{"compound": "LiNaH4O2BrI", "space_group": "Pm", "method": "DD-PBE0", "calculated band gap [eV]": 6.40}
{"compound": "Al5P3Sb2", "space_group": "R3m", "system": "(10-10) biaxial strain, ε = -3%", "method": "HISS+SOC", "calculated band gap [eV]": 0.44}
{"compound": "SnGeO4", "space_group": "I-4m2", "system": "-2.4% equibiaxial strain in (001), other strain components zero", "method": "r2SCANh", "calculated band gap [eV]": 3.36}
{"compound": "CsH2N", "space_group": "Cm", "system": "(100) biaxial strain, ε = +1%", "method": "DD-PBE0", "calculated band gap [eV]": 4.92}
{"compound": "Zr3HfO8", "space_group": "I-42m", "method": "HSE06 hybrid DFT", "calculated band gap [eV]": 5.80}
{"compound": "stannite CdCu2SiTe4", "system": "+3% equibiaxial strain in (110), other strain components zero", "method": "GW (G0W0 from HSE06)", "calculated band gap [eV]": 0.95}
{"compound": "NbScSrBaO6", "space_group": "Cm", "system": "+1% equibiaxial strain in (001), other strain components zero", "method": "GW (G0W0 from HSE06)", "calculated band gap [eV]": 4.86}
{"compound": "ZnHg3CdS5", "space_group": "R3m", "system": "at a pressure of 2 GPa", "method": "r2SCAN50", "calculated band gap [eV]": 3.40}
{"compound": "AgRbSe", "space_group": "P6_3/mmc", "system": "in the unit cell of KAgSe", "method": "r2SCAN0", "calculated band gap [eV]": 2.16}
{"compound": "TaPtGe", "space_group": "P21/m", "system": "on the lattice of VPtGe", "method": "BEEF-vdW", "calculated band gap [eV]": 0.00}
{"compound": "Al2Se5", "space_group": "I4/m", "system": "+1% [100] uniaxial strain", "method": "SOGGA11-X", "calculated band gap [eV]": 3.88}
{"compound": "HfTiRuPtSb2", "space_group": "Cc", "system": "+1.6% uniaxial strain along [010]", "method": "DFT (PBEsol)", "calculated band gap [eV]": 0.89}
{"compound": "SnMgBaSe4", "space_group": "P4/nbm", "system": "in the unit cell of BaMgTiSe4", "method": "r2SCAN meta-GGA", "calculated band gap [eV]": 2.11}
{"compound": "ScInO2", "space_group": "R-3m", "method": "DFT (PBEsol)", "calculated band gap [eV]": 0.00}
{"compound": "AlCuPdIr", "space_group": "F-43m", "method": "HISS", "calculated band gap [eV]": 0.00}
{"compound": "YIn2GaN4", "space_group": "P-42m", "system": "on the lattice of YScIn2N4", "method": "RS-DDH", "calculated band gap [eV]": 1.43}